DFT results

Formula; Case; Method; Remark; Result
β-Ga2O3; hafnium-vacancy pair (Hf_Ga–V_O), CN(Ga site) = 6 O at 2.00 Å on average, CN(O site) = 3 Ga at 1.87 Å on average, total moment 1 μ_B in the +2 charge state and 0 μ_B in the +1 charge state, using the metastable structure of the +2 charge state; DFT-r2SCAN; "one charge is never the lowest (negative U); the pair isn't bound at some charges; such values missed their lab check"; "effective phonon energy (charge +2, along the +2/+1 configuration coordinate) 22 meV; relaxation energy (charge +1, from the geometry of charge +2) 1.35 eV; Huang Rhys factor (charge +1, from the geometry of charge +2) 41; effective phonon energy (charge +1, along the +2/+1 configuration coordinate) 28 meV; emission width at 0 K (electron capture at charge +2) 0.51 eV"
α-cristobalite SiO2(101) with a single-silanol density of 4.9 nm⁻²; band of the Si-Cl stretch of Cl bonded to Si (one mode per cell) at the reacting site after the step O-SiMe3* + SiH2Cl2 → O-SiH2Cl* + SiMe3Cl (earlier: SiMe3(NMe2) binds at O-H and loses NMe2 as HNMe2), 1.6 nm² surface cell; DFT-PBEsol; "not checked against measurements; the product may have lower forms"; infrared intensity (per cell, field normal to the surface) 4.7 km/mol
amorphous InZnO_x (In/Zn = 5/1); "In atom (bonded to 5 O; 3.39 Å from the defect) at an O vacancy (charge +2; the missing O was bonded to 3 In and 1 Zn; nearest metals Zn at 1.3 Å, In at 2.3 Å, In at 2.4 Å, In at 2.9 Å and Zn at 3.2 Å)"; DFT-r2SCAN; "not checked against measurements; a learned potential made the glass; includes a lasting rearrangement of the glass; without the cell's charged background, about 0.2 eV higher per unit of positive charge; with the core hole its sign may differ"; "initial-state In 1s binding-energy shift (relative to its element's mean in the defect-free film) 0.00 eV; initial-state In 1s binding-energy shift (relative to the same atom without the defect) -0.04 eV"
OH-terminated amorphous InGaZnO4 (6.9 OH nm⁻²); gain peak (mostly the O-H stretch of hydrogen-bonded OH bonded to Ga and In) in the infrared difference spectrum (after less before, reacting groups only, field normal to the surface, 20 cm-1 line width) of the step O-SiH2(NEt2)* + H2O → O-SiH2(OH)* + HNEt2 (earlier: SiH2(NEt2)2 binds at O-H and loses NEt2 as HNEt2), 1.2 nm² surface cell; r²SCAN+rVV10; "not checked against measurements; one small patch, and a learned potential made the glass; the product may have lower forms"; infrared intensity gained (per cell, as that of one line of the same height) 13 km/mol
amorphous In-Ga-Zn oxide (In:Ga:Zn = 2:1:1); "In atom (neighbours O at 2.13, 2.19, 2.20, 2.23 and 2.25 Å; H at 1.79 Å; nearest metal In at 2.93 Å; 1.79 Å from the defect) at an O vacancy holding two H (charge 0; as two H on metals; the missing O was bonded to 1 In, 2 Ga and 1 Zn; nearest metals Ga at 1.7 Å, Zn at 1.8 Å, In at 2.2 Å, Ga at 3.1 Å and In at 3.7 Å)"; DFT-r2SCAN; "not checked against measurements; a learned potential made the glass; with the core hole its sign may differ"; "initial-state In 1s binding-energy shift (relative to its element's mean in the defect-free film) 0.06 eV; initial-state In 1s binding-energy shift (relative to the same atom without the defect) -0.24 eV"
polar orthorhombic (Pca21) HfO2 with Y on 9.38% of the cation sites and V on 9.38% of the cation sites; stress-free, Hf26Y3V3O64 SQS supercell, one configuration; r²SCAN+rVV10; -; "effective coordination number of O 3.0; mean bond length of O 2.077 Å"
aqueous reaction HF + H16GeOSi9 (SMILES [OH][Ge]12[SiH2][SiH]3[SiH2][SiH]([SiH2][SiH]([SiH2]3)[SiH2]1)[SiH2]2) → H17FGeOSi9 (SMILES [OH][Ge]1([F])[SiH2][SiH]2[SiH2][SiH]([SiH3])[SiH2][SiH]([SiH2]2)[SiH2]1); purely implicit solvation in pure water, undissociated molecules at 1 M; PBE0-D3(BJ)/SMD//B3LYP-D4; "checked against only a few measurements; the continuum hydrates HF too weakly"; Gibbs energy of reaction at 25 °C 0.3 kJ/mol
amorphous-phase GeSe2; reaction Se-Se + H2 → Se-H + H-Se of one molecule with one Se-Se bond, one bond chosen as typical (2.35 Å), attacked Se coordinated by 1 Se and 1 Ge, leaving Se by 1 Se and 1 Ge, angle to the bond 94°; r²SCAN+rVV10; "not checked against measurements; a learned potential made the glass"; energy of the molecule beside the bond before it reacts (relative to the free gas and the empty glass) -0.12 eV